First-principles data

When the (10-10) face of GaN (gallium(III) nitride) (8.3 Å thick) is calculated with HSE06@PBE, the valence band maximum below the vacuum level is 6.54 eV. Experimentally, GaN (P63mc) has an ionisation energy of 7.5 eV (p-type; sum of electron affinity and band gap).